When a neutral germanium vacancy defect (v$_{Ge}$) (site 2 of 3) in IrGe$_2$ in C2/m (periodic cell with 36 atoms) is calculated with AM05 (remark: doubtful), the density of states within about 0.4 eV of the Fermi energy is 0.393 states/eV per atom. When gold at the palladium position (Au$_{Pd}$) in InPd$_2$Pt in P4/mmm (6.25% Au doping) is calculated with AM05, the density of states within about 0.4 eV of the Fermi energy is 0.738 states/eV per atom. We ran r²SCAN on copper at the silver position (Cu$_{Ag}$) (6-fold site) in Ag$_5$La in P6/mmm (1 out of 30) and found that its density of states within about 0.4 eV of the Fermi energy is 0.591 states/eV per atom. When gallium at the germanium position (Ga$_{Ge}$) (next to 2 Ge, 7 Si, 3 Ti and 2 Zr) in Ti$_3$ZrGe$_3$Si$_5$ in P2 (1 out of 9) is calculated with LDA, the density of states within about 0.4 eV of the Fermi energy is 0.405 states/eV per atom. We ran optB88-vdW on TiP-type MoC and found that its density of states within about 0.4 eV of the Fermi energy is 0.425 states/eV per atom. When copper at the platinum position (Cu$_{Pt}$) in AuPdPt$_2$Mg$_4$ in R-3m (1 out of 8) is calculated with rev-vdW-DF2, the density of states within about 0.4 eV of the Fermi energy is 0.332 states/eV per atom. When HfPd2Au in P4/mmm is calculated with r²SCAN+SOC, the density of states within about 0.4 eV of the Fermi energy is 0.324 states/eV per atom. When Sc2TiZnN in P2/m is calculated with mBEEF, the density of states within about 0.4 eV of the Fermi energy is 0.518 states/eV per atom. We ran HSE06 on tantalum at the niobium position (Ta$_{Nb}$) (site 2 of 3) in WNb$_3$S$_8$ in Cm (1 out of 9) and found that its density of states within about 0.4 eV of the Fermi energy is 0.471 states/eV per atom. When a neutral helium interstitial defect (He$_{i}$) in Rh$_7$Ru$_5$ in P2/m (periodic cell with 24 atoms) is calculated with HSE06, the density of states within about 0.4 eV of the Fermi energy is 0.736 states/eV per atom. When lithium at the zinc position (Li$_{Zn}$) in Zn$_3$Rh$_2$Y in P6/mmm (1 out of 18) is calculated with r²SCAN, the density of states within about 0.4 eV of the Fermi energy is 0.584 states/eV per atom. We ran r²SCAN on indium at the niobium position (In$_{Nb}$) (6-fold site) in Nb$_3$B$_2$ in P4/mbm (1 out of 18) and found that its density of states within about 0.4 eV of the Fermi energy is 0.338 states/eV per atom. We ran r²SCAN on Ir$_2$NbTiY in I-4m2 and found that its density of states within about 0.4 eV of the Fermi energy is 0.639 states/eV per atom. When ruthenium at the iridium position (Ru$_{Ir}$) in Al$_4$RhIr$_2$Ca in R-3m (12.5% Ru doping) is calculated with vdW-DF, the density of states within about 0.4 eV of the Fermi energy is 0.263 states/eV per atom. We ran PBEsol on a neutral carbon interstitial defect (C$_{i}$) in In$_5$ZnRh$_2$ in P4$_2$/m (periodic cell with 32 atoms) and found that its density of states within about 0.4 eV of the Fermi energy is 0.284 states/eV per atom. When a neutral manganese vacancy defect (v$_{Mn}$) in B2 RhMn (periodic cell with 32 atoms) is calculated with PBEsol, the density of states within about 0.4 eV of the Fermi energy is 0.866 states/eV per atom, the DOS spin polarization near E$_F$ is 68.73 %, the total magnetization of the cell is 58.45 μB and the largest local spin magnetic moment μ$_{spin}$ is 3.431 μB.